DFT results

Formula, Space group, Case, Functional, Remark, Result
Cd1 Cu2 S4 Si1, "Pmn2₁, No. 31", "substitutional vanadium on the Si site, 1 in 4", PBEsol, -, cell spin magnetic moment 1 μ_B; highest spin magnetic moment among all atomic sites 0.926 μ_B
tetragonal SrHfO₃, -, "substitutional Rh on the Hf site, 1 in 6", r2SCAN, -, cell spin magnetic moment 1.002 μ_B; highest spin magnetic moment among all atomic sites 0.615 μ_B
LiCd2GaS4, I-42m, "neutral Li vacancy, 32-atom cell", LDA, "doubtful: the moment doesn't fit the electron count, so bands are partly filled on this k-mesh", cell spin magnetic moment 0.860 μ_B; highest spin magnetic moment among all atomic sites 0.089 μ_B
CuPN2, I-42d, "Nb substituting for Cu, 1 in 10", AM05, -, cell spin magnetic moment 3.926 μ_B; highest spin magnetic moment among all atomic sites 2.211 μ_B
CaCoF5, C2/c, "neutral F vacancy (site 3 of 3), 28-atom cell", PBEsol, not the ground state, cell spin magnetic moment 15 μ_B; highest spin magnetic moment among all atomic sites 2.992 μ_B
Ba1 O4 W1, "C2/c, No. 15", "substitutional Cd on the W site, 1 in 4", PBEsol, -, cell spin magnetic moment 3.999 μ_B; highest spin magnetic moment among all atomic sites 0.701 μ_B
scheelite-type LuVO₄, "I4₁/a, No. 88", "substitutional Ba on the Lu site, 1 in 4", r2SCAN, -, cell spin magnetic moment 1 μ_B; highest spin magnetic moment among all atomic sites 0.267 μ_B
wolframite-type InVO4, P2/c, "P substituting for O (2-fold site), 3.12% P", HSE06, -, cell spin magnetic moment 1 μ_B; highest spin magnetic moment among all atomic sites 0.965 μ_B
Cd6 Mg1 Se3 Te4, "R3m, No. 160", "substitutional Bi on the Cd site (site 5 of 6), 1 in 18", r2SCAN+D4, -, cell spin magnetic moment 0.999 μ_B; highest spin magnetic moment among all atomic sites 0.384 μ_B
SrHfV2O8, P-1, "neutral O vacancy (site 2 of 3), 36-atom cell", r2SCAN, doubtful: two programs disagree under PBEsol, cell spin magnetic moment 2 μ_B; highest spin magnetic moment among all atomic sites 1.264 μ_B
β-Lu₂Si₂O₇, -, "substitutional Rh on the Si site, 25% Rh", r2SCAN, -, cell spin magnetic moment 1 μ_B; highest spin magnetic moment among all atomic sites 0.496 μ_B
tetragonal AgInS₂, -, "substitutional Se on the Ag site, 1 in 8", PBEsol, -, cell spin magnetic moment 1 μ_B; highest spin magnetic moment among all atomic sites 0.364 μ_B
Sr2AlNbO6, Fm-3m, "Fe substituting for Al, 1 in 4", PBEsol, -, cell spin magnetic moment 5 μ_B; highest spin magnetic moment among all atomic sites 3.863 μ_B
ordered Hf₀.₇₅Zr₀.₂₅Se₁.₂₅Te₀.₇₅, "P1, No. 1", "substitutional Nb on the Hf site (next to 4 Se and 2 Te), 1 in 6", LDA, doubtful, cell spin magnetic moment 0.296 μ_B; highest spin magnetic moment among all atomic sites 0.176 μ_B
Rb2PdO2, Cmc21, "Ba substituting for Rb (4-fold site), 1 in 12", MGGAC, -, cell spin magnetic moment 1.002 μ_B; highest spin magnetic moment among all atomic sites 0.407 μ_B
Cd1 Mg1 O3 Zn1, "P6₃mc, No. 186", "neutral vacant Cd site, 48-atom cell", HLE16, -, cell spin magnetic moment 1.996 μ_B; highest spin magnetic moment among all atomic sites 0.523 μ_B
Mg1 N8 Sc6 Sn1, "P4̄2m, No. 111", "substitutional Si on the N site (next to 1 Mg and 3 Sc), 1 in 16", r2SCAN, -, cell spin magnetic moment 1 μ_B; highest spin magnetic moment among all atomic sites 0.303 μ_B
Cr2 Mo1 N4 Nb1, "P3m1, No. 156", "neutral N interstitial, 32-atom cell", HSE06, "doubtful: the cells may be in different spin or electronic states, so their differences needn't come from the stated change", cell spin magnetic moment 2.562 μ_B
ferroelectric LiNbO₃, "R3c, No. 161", "substitutional Ga on the Nb site, 1 in 8", r2SCAN+rVV10, -, cell spin magnetic moment 2 μ_B; highest spin magnetic moment among all atomic sites 0.509 μ_B
ilmenite-type MgGeO₃, -, "substitutional Na on the Mg site, 1 in 8", r2SCAN+D3(BJ), -, cell spin magnetic moment 1 μ_B; highest spin magnetic moment among all atomic sites 0.116 μ_B
YScCu2O2Se2, P4mm, "neutral Cu-on-Se antisite (site 2 of 2), 32-atom cell", RS-DDH, doubtful, cell spin magnetic moment 0.250 μ_B; highest spin magnetic moment among all atomic sites 0.014 μ_B
Am1 Br1 O1, "P4/nmm, No. 129", "neutral vacant Am site, 24-atom cell", r2SCAN, -, cell spin magnetic moment 39 μ_B; highest spin magnetic moment among all atomic sites 5.218 μ_B
ordered MnClBr₀.₅I₀.₅, "Cm, No. 8", "substitutional Cu on the Mn site (next to 3 Br and 3 Cl), 1 in 8", rVV10, "doubtful: the moment doesn't fit the electron count, so bands are partly filled on this k-mesh", cell spin magnetic moment 4.343 μ_B; highest spin magnetic moment among all atomic sites 4.449 μ_B
Ag2 Bi1 Cl6 Tl1, "R3, No. 146", "neutral vacant Ag site (site 2 of 2), 30-atom cell", mBEEF, doubtful, cell spin magnetic moment 1.001 μ_B